Calculated properties

LuFe₂Si₂ (103) surface [No. 139], top layer Fe, then Si / r2SCAN / azimuthally averaged tensile surface stress 0.6 N/m
monoclinic LaTaO4 [P21/c], (100) surface, ending in O over LaO / r2SCAN / azimuthally averaged tensile surface stress -0.2 N/m
YRh₂Ge₂ (101) surface [No. 139], top layer half a layer of Y, then Rh / r2SCAN / azimuthally averaged tensile surface stress 0.1 N/m
PbIn₂S₄ (100) surface [No. 62], top layer Pb, then S / r2SCAN / azimuthally averaged tensile surface stress 0.5 N/m
double perovskite La₂NiRuO₆ (101̄) surface, top layer 2 O, then O / r2SCAN / azimuthally averaged tensile surface stress 2.0 N/m
Zr₅Ga₃ (101̄1) surface [No. 193], top layer half a layer of Zr, then Ga, Zr, ZrGa, Zr, Ga and 2 Zr / r2SCAN / azimuthally averaged tensile surface stress 1.3 N/m
Ca2Rh5B4 [Fmmm], (010) surface, ending in half a plane of Ca2Rh over 2 B / r2SCAN / azimuthally averaged tensile surface stress 0.3 N/m
Nb₃GaC (130) surface [No. 63], top layer Ga, then Nb / r2SCAN / azimuthally averaged tensile surface stress 2.2 N/m
SrRhGeN (101) surface [No. 129], top layer Sr, then Rh / r2SCAN / azimuthally averaged tensile surface stress 1.0 N/m
Ba3Si4P6 [P21/m], (011) surface, ending in 2 Ba over Si / r2SCAN / azimuthally averaged tensile surface stress 0.1 N/m
ZnHfN₂ (101) surface [No. 141], top layer ZnN, then HfN / r2SCAN / azimuthally averaged tensile surface stress 0.5 N/m
Y₁₀Ga₃Sb₃ (101̄0) surface [No. 189], top layer GaSb, then 2 Y / r2SCAN / azimuthally averaged tensile surface stress 1.0 N/m